r2SCAN predicts that interstitial Rh ($\mathrm{Rh_{i}}$) diffusion in MoP (molybdenum phosphide) [P-6m2] has a q$_{Bader}$(Rh) at the transition state of -0.34 e, a magnetic moment of Rh at the transition state of 0 μB, a relaxation volume at the saddle point of 21.6 Å³, a minimum Rh-Mo distance at the transition state of 2.31 Å and a minimum Rh-P distance at the transition state of 2.45 Å.
r2SCAN gives an excess Rh atom in non-crystalline SrTiO$_{3}$ (charge state q = +3, lowest-energy site per supercell, averaged over supercells) (remark: a learned potential made the glass) a q$_{Bader}$(Rh) of 1.23 e and a total magnetic moment of 0.0 μB.
r2SCAN on r2SCAN+rVV10 geometries gives a surface Rh atom (bonded to 9 Rh, and to 2 C of the adsorbate; 0.2 Å above the adsorbate-free surface's top heavy atom) beside intact adsorbed Pt(MeCp)Me3 on Rh(111) (clean surface) (θ = 1.01 nm⁻²) (remark: partly dissociated, with a bond stretched by over 18%) a Q$_{Bader}$ of Rh (ground state) of 0.07 e and a Bader charge of Rh with the core hole (hole charge included) of -0.06 e.
r2SCAN predicts that an excess Rh atom in non-crystalline MgSiO$_{3}$ (in charge state +1, mean value across supercells) (remark: a learned potential made the glass) has a Rh Bader charge, transition-state configuration of migration of 0.49 e, a total spin magnetic moment at the top of the migration barrier of 1 μB, a closest-atom distance from Rh in the transition-state configuration for migration of 2.09 Å and a strain energy of the glass at the transition state of migration of 1.14 eV.